harmonic transition-state theory on optB88-vdW//rev-vdW-DF2 run on the reaction chd* → cyclo[CH2CHCHCHCHCH]* + H* on Mo(110) precovered with 8.0 Cl per nm², 1.12 nm² cell, chd: 1,3-cyclohexadiene (remark: the same calculation in rev-vdW-DF2 missed its lab check on clean surfaces' barriers; the barrier may be too low, as DFT didn't follow the whole path; may be too fast, as any rise to the separated fragments isn't counted) finished: log10 k_f(200 °C) in s⁻¹ = 0.3, log10 k_f(300 °C) in s⁻¹ = 2.4, log10 k_f(400 °C) in s⁻¹ = 3.8, log10 γ (reaction probability per gas-phase collision with the surface, no blocking by the layer, 300 °C) = -9.2
HSE run on m-zirconia, vanadium at the Zr position, charge +2, spin 1/2, about C1 symmetry, nucleus: Zr with 7 O at 2.01 to 2.32 Å, 2.15 Å from the atom with the most spin (remark: hardly checked against measurements for such a metal; a lower, rearranged state exists; the isotropic part is numerically unsure by about 3 MHz; the isotropic part lacks core polarization) finished: ⁹¹Zr isotropic hyperfine coupling constant = 12.0 MHz
RPBE run on threefold-coordinated Ga atom with one dangling bond and three N neighbours, near the interface between SiO2 and the polar faces of GaN, 0.7 Å into the GaN from interface 1, the Ga face, (0001), of GaN against SiO2, total charge 0, reaction: Ga• + HCl → Ga-Cl + H (remark: one path at one site in one model; the released atom ends up bonded, not free; an end point may not be fully relaxed; the path dips below its start; not checked against measurements) finished: energy of the initial state with respect to the neutral dangling bond plus free HCl = 1.34 eV
HSE06 on r²SCAN geometries run on amorphous indium gallium oxide with an atomic In:Ga ratio of 1:1, Ga atom (bonded to 5 O; 2.47 Å from the defect) at interstitial H (charge +1; as a hydroxyl; nearest metals Ga at 2.4 Å, Ga at 2.5 Å, In at 2.6 Å, In at 2.6 Å and In at 2.7 Å) (remark: such values missed their lab check; a learned potential made the glass) finished: quadrupole interaction constant C_Q of the ⁷¹Ga nucleus = -22.9 MHz